Crystal	System	Method	Remark	Energy relative to the polar form [meV per 10-atom cell]
1L CuInP2S6 (CuInP2S6 structure type)	at -2% biaxial strain, in a form with the mobile ion in the middle plane, moved towards the other metal, on the polar form's lattice	r²SCAN	not checked against measurements	230.27